Computed values

When a C dopant on an O site in zinc oxide (charge +1, spin 3/2, about C3v symmetry, nucleus: Zn with 3 O at 1.93 Å and 1 C at 2.17 Å, 2.17 Å from the atom with the most spin) is calculated with r2SCAN on HSE06 geometries (remark: this charge is never the stable one; the isotropic part lacks core polarization), the isotropic ⁶⁷Zn hyperfine coupling a is -5.78 MHz and the axial ⁶⁷Zn hyperfine coupling b (A∥ = a + 2b) is 4.28 MHz.